According to vdW-DF-cx, a neutral Ir-on-In antisite (12-fold site) in Sc2IrPtIn4 (Amm2) (24-atom cell) has an average DOS within approximately ±0.4 eV of the Fermi level of 0.499 states/eV per atom.